First-principles data

Y5ScWO12 in P1 by DFT (PBEsol) → mean electronic relative permittivity 4.685, long-wavelength refractive index (mean over directions) 2.164
SnCaSr₂Te₂Se₂ in P2/m, applied [001]–[010] shear of +1.2% by DFT (PBEsol) → mean electronic relative permittivity 7.933, long-wavelength refractive index (mean over directions) 2.817
NaSrSb in F-43m by DFT (PBEsol) → mean electronic relative permittivity 6.785, long-wavelength refractive index (mean over directions) 2.605, birefringence (extraordinary less ordinary index) 0.000
Ag₂Sr₂AsPO₈ in Amm2 by r2SCAN+D3(BJ) → mean electronic relative permittivity 3.296, long-wavelength refractive index (mean over directions) 1.815